DFT results

According to HSE, the Al–C complex (Al_Si–C_i) in diamond cubic Si (charge 0, spin 1/2, about C2v symmetry, nucleus: Si with 4 Si at 2.34 to 2.36 Å, 5.26 Å from the atom with the most spin, mean of 4 alike) has a net spin within the atom's Voronoi cell of 0.012 electrons, a s-orbital spin population in the atom's PAW sphere of 0.001 electrons and a net p-electron spin within the atom's projector augmented-wave sphere of 0.004 electrons.